LiMnPO4 (lithium manganese phosphate) in R-3 by GGA-PBE (remark: not the ground state) → heat of formation -2.08 eV atom⁻¹
Al2LuLaO6 in I-42m by r2SCAN+rVV10 (remark: doubtful: it includes the strain energy of another functional's geometry) → heat of formation -3.63 eV atom⁻¹
Hf2SSeTe2 in C2/m by SevenNet-0 (machine-learned potential) → heat of formation -1.13 eV atom⁻¹
MnFeB8 in P2/m by GGA-PBE (remark: doubtful: it includes the strain energy of another functional's geometry) → heat of formation -0.22 eV atom⁻¹
Cu2Ni2Ir in R-3m by WC (remark: doubtful: it includes the strain energy of another functional's geometry) → heat of formation 0.05 eV atom⁻¹
TiTaNb2Ir8 in R3m by r2SCAN+rVV10 (remark: doubtful: it includes the strain energy of another functional's geometry) → heat of formation -0.29 eV atom⁻¹
Ni3CoSi8 in Cmmm by rev-vdW-DF2 (remark: doubtful: it includes the strain energy of another functional's geometry) → heat of formation -0.39 eV atom⁻¹
TiCdCl6 in R-3m by rev-vdW-DF2 → heat of formation -1.43 eV atom⁻¹